Computed values

[r2SCAN + spin-orbit coupling] Ta2Rh2GaSb in I-42d, tetragonal, electrons (remark: The undoped crystal's own electrons and holes change the coefficient by 10 μV/K or more up to 10¹⁸ per cm³ at 900 K, and the second set's often at heavier doping and lower temperature too. Those values hang on the gap, and on giving electrons and holes the same relaxation time. HSE06 gives these bands a gap of 1.27 eV): Seebeck coefficient at 600 K (doping 1e+18 per cm³) = -548 μV/K, Seebeck coefficient at 600 K (doping 1e+19 per cm³) = -352 μV/K, Seebeck coefficient at 600 K (doping 1e+20 per cm³) = -174 μV/K, Seebeck coefficient at 600 K (doping 1e+21 per cm³) = -46 μV/K
[r2SCAN+rVV10] Sr(OH)2·H2O in Pmc21: formation energy = -1.7 eV/atom [expt.: formation enthalpy = -302.3 kcal/mol for Sr(OH)2(H2O) (298 K)]
[r²SCAN] copper zinc silicon sulfide in Pc, monoclinic: rms displacement along one axis at 298 K (Cu) = 0.116 Å, rms displacement along one axis at 298 K (Zn) = 0.102 Å, rms displacement along one axis at 298 K (Si) = 0.081 Å, rms displacement along one axis at 298 K (S) = 0.087 Å
[HSE] Mg4TiN4 in P-1, triclinic: electronic permittivity = 5.14, refractive index = 2.27, birefringence = 0.071, reflectance below the gap = 0.151, electronic polarisability = 14.8 Å³ per formula unit